DFT results

Ru (0001), bare, reaction Ru(acac)2(CO)2 → Ru(acac)2(CO)* + CO* (Ru(acac)2(CO)2 = bis(acetylacetonato)dicarbonylruthenium) at a full inhibitor layer of butanethiol (bound by BuSH → C4H9S* + ½ H2; 5.7 per nm²), less one molecule per cell,, in-plane cell area 1.57 nm² / rev-vdW-DF2//r2SCAN+rVV10 (remark: not checked against measurements; a product has no bond to the surface, and might desorb; other bonds change too; the inhibitors move aside, over an unknown barrier) / energy of the adsorbed products relative to the separated reactants 2.03 eV
Mo (110), bare, MoCl5 adsorbed on a full inhibitor layer of (dimethylamino)dimethyl(octyl)silane (bound by SiMe2(nOct)(NMe2) → SiC12H28N* + ½ H2; 2.6 per nm²), less one molecule per cell,, in-plane cell area 1.54 nm² / transition-state theory on rev-vdW-DF2//r2SCAN+rVV10 (remark: not checked against measurements; the inhibitors move aside, over an unknown barrier; with estimated vibrations) / Arrhenius activation energy of molecular desorption at 400 °C 6.21 eV / log10 of the rate constant for non-dissociative desorption in s⁻¹ at 250 °C -41.8 / log10 of the rate constant for non-dissociative desorption in s⁻¹ at 400 °C -28.4 / log10 of the rate constant for non-dissociative desorption in s⁻¹ at 550 °C -20.0
bare W(110), reaction Hf(NMe2)4 → Hf(NMe2)3* + NMe2* (Hf(NMe2)4 = tetrakis(dimethylamido)hafnium) at a full inhibitor layer of 1-octanethiol (bound by OctSH → C8H17S* + ½ H2; 6.1 per nm²), 1.48 nm² cell / r2SCAN+rVV10 (remark: not checked against measurements; from a constrained structure, not a true saddle; the inhibitors move aside, over an unknown barrier) / ETS relative to the separated reactants 14.18 eV / ΔE‡ (from the adsorbed state) 14.69 eV / inhibitor-induced shift in transition-state energy (inhibited minus uninhibited surface, each at its best site) 17.76 eV
clean c-TaN(100), distorted, full inhibitor layer of 3-hexyne (bound by hexyne → C6H9* + ½ H2), 1.54 nm² supercell, coverage of 3.2 molecules/nm² / r2SCAN+rVV10 (remark: its electronic state is in doubt) / electron work function 3.27 eV
a-SiO2 surface covered with fluorine at 4.1 atoms/nm², bis(cyclopentadienyl)ruthenium adsorbed, in-plane cell area 1.45 nm² / r2SCAN+rVV10 (remark: not checked against measurements; one patch of a glass that a learned potential made; the slab has a lower form) / E_ads of the molecule (negative = bound) -0.62 eV
adsorbate-free amorphous HfO2, reaction Ru(tmm)(CO)3 → Ru(tmm)(CO)2* + CO (Ru(tmm)(CO)3 = tricarbonyl(trimethylenemethane)ruthenium) at a full inhibitor layer of (dimethylamino)trimethylsilane (bound by SiMe3(NMe2) → SiC3H9* + C2H6N*; 0.8 per nm²), in-plane cell area 1.19 nm² / ωB97M-V//r2SCAN+rVV10 (remark: not checked against measurements; one patch of a glass that a learned potential made) / ETS relative to the separated reactants 0.54 eV / ΔE‡ (from the adsorbed state) 1.59 eV / inhibitor-induced shift in transition-state energy (inhibited minus uninhibited surface, each at its best site) 0.40 eV / energy of the adsorbed products relative to the separated reactants -0.07 eV / overall reaction energy, separated reactants to separated products 0.17 eV
Cu (111), bare, TiI4 adsorbed, in-plane cell area 0.88 nm², pressure of the gas 10 Pa / transition-state theory on rev-vdW-DF2//r2SCAN+rVV10 (remark: this method missed its lab check on desorption) / log10 of the equilibrium fractional coverage of the molecular (non-dissociated) precursor state at 250 °C, ignoring its reactions 0.0
TiN(100) (clean surface), bis(ethylcyclopentadienyl)ruthenium adsorbed on a full inhibitor layer of benzaldehyde (bound by benzaldehyde → benzaldehyde*; 2.2 per nm²), in-plane cell area 1.78 nm² / r2SCAN+rVV10 / minimum interatomic distance between H of the adsorbed molecule and O of the inhibitor layer 2.48 Å / z(Ru, precursor) − z(top heavy atom, undisturbed layer) 2.6 Å / q_Bader of the adsorbed molecule 0.00 e
Si(110), with one H on each top Si atom, reaction Si-H* + MoO2Cl2 → Si-MoO2Cl* + HCl, 1.25 nm² cell, gas at 10 Pa / transition-state theory on HSE06-D3(BJ)//r2SCAN+rVV10 (remark: r2SCAN+rVV10 missed its lab check on sticking probabilities; a higher saddle may lie on the way; a spin crossing wasn't calculated; an unconfirmed saddle; from a constrained structure, not a true saddle; the product isn't quite the equation's) / common logarithm of the net per-site reaction rate in s⁻¹ at 150 °C, competition from other reactions ignored -13.4 / common logarithm of the net per-site reaction rate in s⁻¹ at 250 °C, competition from other reactions ignored -10.8 / common logarithm of the net per-site reaction rate in s⁻¹ at 350 °C, competition from other reactions ignored -9.1 / common logarithm of the net per-site reaction rate in s⁻¹ at 450 °C, competition from other reactions ignored -7.7
clean Cu(111) vs. amorphous SiO2 with 4.1 OH/nm², initial uptake of tris(tert-butoxy)(hydroxy)silane with no inhibitor, under 10 Pa of precursor / transition-state theory on optB88-vdW//r2SCAN+rVV10 (no better than guessing on published processes) (remark: r2SCAN+rVV10 missed its lab check on sticking probabilities; first steps on ideal surfaces, not a film's selectivity; one patch of a glass that a learned potential made; the slab has a lower form; this approach missed its lab check on selectivity) / log10 of the Cu(111)/SiO2 uptake rate ratio at 150 °C -1.5
Co (0001), bare, reaction [C2H5O]* + MoCl5 → Cl* + [C2H5O]MoCl4* at a full inhibitor layer of ethanol (bound by EtOH → C2H5O* + ½ H2; 5.4 per nm²), in-plane cell area 1.47 nm², pressure of the gas 10 Pa / transition-state theory on optB88-vdW//r2SCAN+rVV10 (remark: not checked against measurements; from a constrained structure, not a true saddle; its electronic state is in doubt; the adsorbed precursor is ionized, so this holds only at about one per cell; the product can fall back, so it assumes a further step that takes 1 s; the rate leaves out the wait in a deeper state, so may be far too fast; the separated products may be too high; the top may be a constrained point on the way into the layer; with estimated vibrations) / common logarithm of the net per-site reaction rate in s⁻¹ at 250 °C, competition from other reactions ignored -6.3 / common logarithm of the net per-site reaction rate in s⁻¹ at 400 °C, competition from other reactions ignored -6.0 / common logarithm of the net per-site reaction rate in s⁻¹ at 550 °C, competition from other reactions ignored -7.4